Simulation summary

* ordered Rb0.8K0.2H (R-3m), -2% (0001) biaxial strain: r²SCAN lowest optical phonon frequency at Γ (imaginary shown as negative) 34.53 cm-1, average electronic part of the relative permittivity 2.656, long-wavelength refractive index n_∞ averaged over polarisation directions 1.630, refractive index difference n_e − n_o 0.003
* MgHgS2 (Pmc21): r²SCAN lowest optical phonon frequency at Γ (imaginary shown as negative) 23.63 cm-1, orientation-averaged phonon thermal conductivity at 300 K 1.799 W/mK, isotropic average of the lattice thermal conductivity tensor at 300 K in the absence of isotopic disorder 1.826 W/mK